Task: estimate the PET-OMAD-S (machine-learned potential) result for orthorhombic Au₂CuPdIn₃Sn in Pmm2, orthorhombic (1 + 1 superlattice).
Answer: incompressibility 88 GPa

Q: What does SevenNet-l3i5 (machine-learned potential) give for orthorhombic HfV₂TiSi₈ in Amm2, orthorhombic?
A: The incompressibility is 159 GPa.

Task: estimate the SevenNet-l3i5 (machine-learned potential) result for monoclinic HfNbVTiSi₈ in Cm, monoclinic (1 + 1 superlattice).
Answer: incompressibility 160 GPa

Task: estimate the MACE-MPA-0 (machine-learned potential) result for hexagonal HfTaNb₂C₄ in P6̄m2, hexagonal (1 + 1 superlattice).
Answer: incompressibility 278 GPa